DFT results

Formula	Space group	System	Method	CBM effective mass [m_e]	experimental value
Sc2GaAlO6	P-6m2	pressurized to 16 GPa	GGA-PBE	0.63	-
4H-zinc monosulfide	-	-	GGA-PBEsol	0.17	ZnS (hexagonal (C6v)): electron mass 0.28 m_e (single crystal)
CaMg2AsBi	P3m1	-	GGA-PBE	0.08	-
ScInSi2O7	C2/m	-	GGA-PBE	0.49	-